Compound; System; Method; Remark; Rh 3d5/2 core-level binding energy (CLBE, Fermi-level reference, aligned to one measured peak) [eV]; Rh 3d5/2 CLS relative to the substrate component [eV]
Rh(111) (clean surface); "surface Rh atom (bonded to 9 Rh, and to N of the adsorbate; 0.2 Å above the adsorbate-free surface's top heavy atom) beside intact adsorbed SiMe3(NMe2), at a coverage of 1.01/nm²"; PBEsol ΔSCF on r²SCAN+rVV10 geometries; its lab check passed, but had no case like this; 307.00; -0.22